According to DFT (r2SCAN), vacancy-assisted Ti migration in orthorhombic nickel monosilicide (NiSi) (Pnma, No. 62) (substitutional on the Ni site, paired with a Ni vacancy, b < a < c setting) (remark: this method missed its lab check; an upper bound) has an extrinsic diffusion activation energy (fixed vacancy concentration) of 1.89 eV.

According to ωB97X-D3(BJ), gaseous FeI2(CO)3⁻ (doublet, anion of: tricarbonyldiiodoiron) has a Hirshfeld charge on Fe of -0.10 e, a Hirshfeld charge q(I) per atom of -0.36 e, an algebraically smallest Hirshfeld charge of an individual carbon monoxide ligand of -0.10 e, a most positive Hirshfeld charge on a single CO ligand of -0.04 e, a Hirshfeld spin density on Fe of 1.00 and a Hirshfeld spin population per I atom of 0.04.

At the r2SCAN on r2SCAN+rVV10 geometries level, the reaction Si-CH3 + HCl → Si-Cl + CH4 of one molecule with one Si-CH3 bond in OSG (SiCOH) with one methyl group per Si atom (modeled as Si₂₂C₂₂O₃₃H₆₆) (scissile bond of 1.85 Å chosen to give a low-energy transition structure, attacked Si center bearing 2 O and 2 C, departing C bearing 3 H and 1 Si, angled 111°, 111° and 113° from that bond) (remark: not checked against measurements; the glass is a bond-switching model) shows an insertion energy of the intact molecule from the gas phase to a site beside the bond in the empty glass of -0.12 eV.

According to ωB97M-V//ωB97X-D3(BJ), the process NbS₂(g) + e⁻ → NbS(g) + S⁺(g) + 2e⁻ (remark: not checked against measurements) has a minimum energy thermochemically required for the reaction at 0 K of 15.26 eV.

At the CCSD(T)//PBE0-D3(BJ) level, the gas-phase reaction AlH2(iPr-amd) → AlH2(CH3CH(CH3)NC(CH3)NCHCH3) + CH3 (iPr-amd: N,N'-diisopropylacetamidinate) (remark: not checked against measurements; a structure keeps a stray imaginary mode) shows a molar enthalpy of reaction at 298 K of 327.0 kJ/mol.

At the transition-state theory on rev-vdW-DF2//r2SCAN+rVV10 level, the reaction [C5H7O2]* + Hf(NMe2)4 → NMe2* + [C5H7O2]Hf(NMe2)3* (Hf(NMe2)4 = tetrakis(dimethylamido)hafnium) at a full inhibitor layer of acetylacetone (enol) (bound by Hacac + OH* → C5H7O2* + H2O; 3.6 per nm²) on a-Al₂O₃ (7.2 OH/nm²) (at a gas pressure of 10 Pa, in a 1.11 nm² simulation cell) (remark: not checked against measurements; a higher saddle may lie on the way; from a constrained structure, not a true saddle; one patch of a glass that a learned potential made; the product can fall back, so it assumes a further step that takes 1 s; the slab has a lower form; with estimated vibrations) shows a log10(r_net / s⁻¹) per site at 150 °C, competing reactions neglected of -21.4, a log10(r_net / s⁻¹) per site at 250 °C, competing reactions neglected of -20.9 and a log10(r_net / s⁻¹) per site at 350 °C, competing reactions neglected of -20.5.

At the detailed balance with unit sticking on r2SCAN+rVV10//rev-vdW-DF2 level, CH3C(CH3)O adsorbed on Mo(110) (remark: the same calculation in rev-vdW-DF2 missed its lab check on binding energies) shows a log10 of the thermal desorption rate constant k_des in s⁻¹ at 200 °C of -4.3, a log10 of the thermal desorption rate constant k_des in s⁻¹ at 300 °C of -0.3 and a log10 of the thermal desorption rate constant k_des in s⁻¹ at 400 °C of 2.4.

At the DFT (r2SCAN) level, interstitial N in a TaN(001)/a-SiO₂/TaN(001) stack with an excess of 4.0 O per nm² (N = 8.0×10¹³ cm⁻², 2.0 Å from the electrode's outermost plane at interface 1) (remark: one site in one model) shows a Bader electron transfer from the defect to the electrode of -1.17, a nearest-neighbour distance of the N atom (N–Si) of 1.69 Å and an atoms-in-molecules (AIM) net charge on the nitrogen atom of -1.62 e.

At the r2SCAN with semicore states level, an In atom (bonded to 5 O at 2.07 to 2.24 Å) in InGaZnO₄ in a low-density amorphous state at 4.75 g/cm³ (pristine structure from quench run 1) (remark: such values missed their lab check, which had only other elements; a learned potential made the glass) shows a quadrupole coupling constant C_Q of ¹¹⁵In of -161 MHz.

At the DFT (r2SCAN) level, Si substituting for Hf in a stack of amorphous HfO₂ sandwiched between W(110) electrodes, with 6.2 nm⁻² of excess O (3.2 angstrom from the electrode's outer atomic plane at interface no. 1, inside non-crystalline HfO₂, bonding partners 7 O, 8.8×10¹³ per square centimetre) (remark: one site in one model; includes a wider rearrangement of the stack; only its sign was checked against measurements) shows a Δφbn (positive if EWF rises) of 0.02 eV.

At the RPBE//rev-vdW-DF2 level, CCHCHCHC* dissociation into CHCHCHC* and C* on the Ru/Si-terminated (110) surface of CsCl-type RuSi (remark: not checked against measurements) shows a reaction energy E_rxn, non-interacting separate adsorbates of 1.10 eV.

According to PBEsol on rescaled r2SCAN geometries, an isolated [110] nanowire with a diameter of 0.46 nm, made of cubic cobalt disilicide (CoSi₂) (Fm3̄m, No. 225) (Co₂Si₃ per period, 5 atoms in total) (remark: functionals differ widely on its moments) has a Fermi-level DOS per atom of 0.794 states/(eV atom).

According to LAK on r2SCAN geometries, β-Ga₂O₃:Zr (C2/m, [Zr] = 6.3×10²⁰ cm⁻³, on 1.67% of Ga sites) (periodically repeated neutral dopants, site with 6 O neighbors, r2SCAN lattice constants of the pristine host, no SOC) (remark: not checked against measurements) has a theoretical bandgap of the undoped material of 3.245 eV.

At the r2SCAN+rVV10 level, a single Cu atom adsorbed on a pseudomorphic Pd single layer on Cu(111) (remark: this method missed its lab check on metal adatoms; the added element's arrangement is assumed; one such structure, met by chance) shows an E_ads relative to the isolated atom, incorporated or surface-restructured configuration of -3.482 eV.

According to DFT (PBEsol), the vacancy-mediated Al self-diffusion jump in cubic ruthenium monoaluminide (RuAl) (Pm3̄m, No. 221) (2.98 Å hop along (1, 0, 0) in fractional coordinates) (remark: not checked against measurements; not relaxed in its magnetic state) has a migration energy Em of 2.33 eV.

At the DFT (r2SCAN) level, a Co-on-Zr substitution in monoclinic zirconium(IV) oxide (P2₁/c, No. 14) (most stable configuration of each charge state) (remark: the supercell may bias an open shell's anisotropy; not checked against measurements) shows a linear strain dependence of the formation energy under in-plane biaxial tension on (001), defect charge -2, Fermi level pinned at the valence band edge of -50 meV/% and a formation energy change per unit tensile strain under [100] uniaxial stress, q = -2, EF at the valence band maximum of -84 meV/%.